one Rh atom on free-standing monolayer 1T-HfS2 with one S vacancy in the upper face, at the transition state for passing through
functional: r2SCAN+rVV10
deformation energy of the sheet: 0.74 eV

single Sc atom on unsupported single-vacancy (SV) graphene, one C removed and the 3 vacancy-edge atoms exchanged for N, saddle-point geometry for through-sheet diffusion
functional: r2SCAN+rVV10
remark: an electronic state is unsure; the saddle is unconfirmed
deformation energy of the sheet: 4.72 eV

single Au atom on freestanding pristine monolayer 1H-WS₂, saddle-point geometry for through-sheet diffusion
functional: r2SCAN+rVV10
deformation energy of the sheet: 8.65 eV

one Zr atom on a free-standing 1H-MoSe₂ monolayer with a top-bottom Se vacancy pair at the closest possible separation, saddle-point geometry for through-sheet diffusion
functional: r2SCAN+rVV10
deformation energy of the sheet: 3.41 eV

one In atom on free-standing monolayer h-BN with an isolated B vacancy, rim-substituted by 3 O atoms, saddle-point geometry for through-sheet diffusion
functional: r2SCAN+rVV10
deformation energy of the sheet: 7.08 eV

single Ca atom on freestanding pristine monolayer PtSe₂ in the 1T phase, saddle-point geometry for through-sheet diffusion
functional: r2SCAN+rVV10
deformation energy of the sheet: 6.20 eV

one V atom on a free-standing 1H-NbS₂ monolayer with a top-bottom S vacancy pair at the closest possible separation, saddle-point geometry for through-sheet diffusion
functional: rev-vdW-DF2
deformation energy of the sheet: 4.64 eV

one Au atom on free-standing pristine monolayer 1H-NbS2, at the transition state for passing through
functional: rev-vdW-DF2
deformation energy of the sheet: 4.65 eV